Simulation summary

According to RPBE at r2SCAN's lattice, the carbon–bismuth complex (C(Si)–Bi(Si)) in diamond cubic silicon (charge -1, Cs but nearly C3v symmetry, local vibrational mode: the highest of 2) has a harmonic wavenumber for a supercell of 64 lattice sites with single-k-point sampling of 762 cm-1.